G0W0 from r2SCAN, with spin-orbit coupling where it matters, at 300 K run on ZnPdO3 [R3c], start: r²SCAN, carriers: electrons finished: conduction-band density of states mass from G₀W₀ = 2.96 m_e
G0W0 from r2SCAN, with spin-orbit coupling where it matters, at 300 K run on 2H-NbLiS2 finished: conduction-band density of states mass from G₀W₀ = 2.00 m_e
G0W0 from r2SCAN, with spin-orbit coupling where it matters, at 300 K run on CdGeS [Pmn21], start: r²SCAN, carriers: electrons finished: conduction-band density of states mass from G₀W₀ = 0.11 m_e
G0W0 from r2SCAN, with spin-orbit coupling where it matters, at 300 K run on inverse spinel SnMg2O4 [Imma, orthorhombic], start: r²SCAN, carriers: electrons finished: conduction-band density of states mass from G₀W₀ = 0.33 m_e
G0W0 from r2SCAN, with spin-orbit coupling where it matters, at 300 K run on InSiPS [P63mc, hexagonal], start: r²SCAN, carriers: electrons finished: conduction-band density of states mass from G₀W₀ = 2.65 m_e
G0W0 from r2SCAN, with spin-orbit coupling where it matters, at 300 K run on Ta2BaO6 [Fm-3m, cubic] finished: conduction-band density of states mass from G₀W₀ = 0.70 m_e
G0W0 from r2SCAN, with spin-orbit coupling where it matters, at 300 K run on NbBiBa2O6 [R-3, rhombohedral] finished: conduction-band density of states mass from G₀W₀ = 1.16 m_e
G0W0 from r2SCAN, with spin-orbit coupling where it matters, at 300 K run on ordered GeTe0.5Se0.5 [R-3m, rhombohedral] finished: conduction-band density of states mass from G₀W₀ = 0.24 m_e